tetragonal Ni9InSb2 (space group P4/mmm)
functional: r²SCAN
mass per unit volume: 9.77 g/cm3
energy above the convex hull of competing phases: 36 meV per atom
cohesive energy: 4.18 eV per atom
density of states at the Fermi energy: 0.36 per eV per atom

orthorhombic BaErCuS3 (space group Cmcm)
functional: r²SCAN
mass per unit volume: 5.65 g/cm3
energy above the convex hull of competing phases: -71 meV per atom

VS3 (space group P21/m)
functional: r2SCAN+rVV10
mass per unit volume: 3.43 g/cm3
energy above the convex hull of competing phases: 23 meV per atom
cohesive energy: 4.33 eV per atom

hexagonal Zr2GaN (space group P63/mmc)
functional: PBEsol
mass per unit volume: 7.02 g/cm3
energy above the convex hull of competing phases: 30 meV per atom
density of states at the Fermi energy: 0.31 per eV per atom

GdTeI (space group Pmmn)
functional: r²SCAN
mass per unit volume: 5.53 g/cm3
energy above the convex hull of competing phases: 1 meV per atom
cohesive energy: 4.16 eV per atom

hexagonal YbAgSn (space group P-6m2)
functional: r2SCAN+rVV10
mass per unit volume: 9.51 g/cm3
energy above the convex hull of competing phases: -53 meV per atom
cohesive energy: 3.57 eV per atom
density of states at the Fermi energy: 0.95 per eV per atom

cubic Y3AgN (space group Pm-3m)
functional: r²SCAN
mass per unit volume: 5.86 g/cm3
energy above the convex hull of competing phases: 70 meV per atom
cohesive energy: 4.86 eV per atom
density of states at the Fermi energy: 0.63 per eV per atom

orthorhombic V3B4 (space group Immm)
functional: r²SCAN
mass per unit volume: 5.51 g/cm3
energy above the convex hull of competing phases: 6 meV per atom
cohesive energy: 6.42 eV per atom
density of states at the Fermi energy: 0.38 per eV per atom
experiment: density 5.43 g/cm³ (orthorhombic, theoretical density)

tetragonal BaMgPb (space group P4/nmm)
functional: r2SCAN+rVV10
mass per unit volume: 6.09 g/cm3
cohesive energy: 3.02 eV per atom
density of states at the Fermi energy: 0.081 per eV per atom

AgCuCdSiS4 (space group Pc)
functional: r²SCAN
mass per unit volume: 4.42 g/cm3
energy above the convex hull of competing phases: -2 meV per atom
cohesive energy: 3.65 eV per atom

orthorhombic Ca15Cu16VO32 (space group Fmm2)
functional: r2SCAN+U
mass per unit volume: 4.85 g/cm3
energy above the convex hull of competing phases: 61 meV per atom
density of states at the Fermi energy: 0.08 per eV per atom

tetragonal LaHfPd6 (space group P4/mmm)
functional: r²SCAN
mass per unit volume: 11.59 g/cm3
energy above the convex hull of competing phases: 5 meV per atom
cohesive energy: 5.21 eV per atom
density of states at the Fermi energy: 0.19 per eV per atom

tetragonal Sc2S (space group P4/nmm)
functional: r²SCAN
mass per unit volume: 3.28 g/cm3
energy above the convex hull of competing phases: 21 meV per atom
cohesive energy: 5.06 eV per atom
density of states at the Fermi energy: 0.45 per eV per atom

monoclinic Cu2ZnGeTeS3 (space group Cm)
functional: r2SCAN+rVV10
mass per unit volume: 5.03 g/cm3
energy above the convex hull of competing phases: 50 meV per atom
cohesive energy: 3.65 eV per atom

hexagonal ZnZr4N3 (space group P63/mmc)
functional: r²SCAN
mass per unit volume: 6.94 g/cm3
energy above the convex hull of competing phases: 61 meV per atom
cohesive energy: 6.32 eV per atom
density of states at the Fermi energy: 0.41 per eV per atom

rhombohedral Cs2PbNb6Cl18 (space group R-3)
functional: r2SCAN+rVV10
mass per unit volume: 4.11 g/cm3
energy above the convex hull of competing phases: -23 meV per atom
cohesive energy: 4.30 eV per atom

orthorhombic Na2W2O7 (space group Cmc21)
functional: r2SCAN+rVV10
mass per unit volume: 6.43 g/cm3
energy above the convex hull of competing phases: -2 meV per atom
cohesive energy: 5.90 eV per atom

Zr2VAl3 (space group R-3m)
functional: r²SCAN
mass per unit volume: 4.86 g/cm3
energy above the convex hull of competing phases: -28 meV per atom
cohesive energy: 5.00 eV per atom
density of states at the Fermi energy: 0.22 per eV per atom

triclinic MnIr7N16 (space group P1)
functional: r²SCAN
mass per unit volume: 12.36 g/cm3
energy above the convex hull of competing phases: 313 meV per atom
cohesive energy: 5.13 eV per atom

orthorhombic Sr2Si
functional: r²SCAN
mass per unit volume: 3.37 g/cm3
energy above the convex hull of competing phases: -35 meV per atom
cohesive energy: 3.22 eV per atom

monoclinic Ag16Hg7NiSn8Se8S24 (space group Cm)
functional: r2SCAN+rVV10
mass per unit volume: 5.83 g/cm3
energy above the convex hull of competing phases: 45 meV per atom
cohesive energy: 3.16 eV per atom
density of states at the Fermi energy: 0.00 per eV per atom

tetragonal ZrAu2 (space group I4/mmm)
functional: r²SCAN
mass per unit volume: 14.31 g/cm3
energy above the convex hull of competing phases: -36 meV per atom
cohesive energy: 4.82 eV per atom
density of states at the Fermi energy: 0.34 per eV per atom

Os2BeGa (space group Fm-3m), no spin
functional: r²SCAN
mass per unit volume: 15.31 g/cm3
cohesive energy: 5.62 eV per atom
density of states at the Fermi energy: 0.737 per eV per atom

wurtz-stannite AgCd2GaS4
functional: r2SCAN+rVV10
mass per unit volume: 4.76 g/cm3
energy above the convex hull of competing phases: 0 meV per atom
cohesive energy: 3.34 eV per atom
experiment: density 4.726 g/cm³ (orthorhombic, X-ray density)

cubic BaCa7F16 (space group Fm-3m)
functional: PBE0
mass per unit volume: 3.48 g/cm3
energy above the convex hull of competing phases: 30 meV per atom

Sr24GaIr7O48 (space group P-1)
functional: r²SCAN
mass per unit volume: 6.29 g/cm3
energy above the convex hull of competing phases: 28 meV per atom
cohesive energy: 5.19 eV per atom
density of states at the Fermi energy: 0.41 per eV per atom

KZrS2 (space group R-3m)
functional: r2SCAN+rVV10
mass per unit volume: 3.64 g/cm3
energy above the convex hull of competing phases: -1 meV per atom
cohesive energy: 5.05 eV per atom
density of states at the Fermi energy: 0.40 per eV per atom

tetragonal YCo2Si2 (space group I4/mmm)
functional: r²SCAN
mass per unit volume: 6.05 g/cm3
energy above the convex hull of competing phases: -96 meV per atom
cohesive energy: 5.34 eV per atom
density of states at the Fermi energy: 0.42 per eV per atom

trigonal Ca2Au6Sn (space group P-3m1)
functional: r²SCAN
mass per unit volume: 11.78 g/cm3
energy above the convex hull of competing phases: 6 meV per atom
cohesive energy: 3.68 eV per atom
density of states at the Fermi energy: 0.30 per eV per atom

monoclinic Fe2V4O13 (space group P21/c)
functional: r2SCAN+U
mass per unit volume: 3.10 g/cm3
energy above the convex hull of competing phases: -15 meV per atom
experiment: Fe2V4O13 (phase not stated): density 3.12 g/cm³ (crystalline phase)

Hf8C5 (space group R-3m)
functional: r²SCAN
mass per unit volume: 12.48 g/cm3
energy above the convex hull of competing phases: 26 meV per atom
cohesive energy: 7.71 eV per atom
density of states at the Fermi energy: 0.30 per eV per atom

NdCoB5O10 (space group P21/c)
functional: r2SCAN+U
mass per unit volume: 4.43 g/cm3
energy above the convex hull of competing phases: -9 meV per atom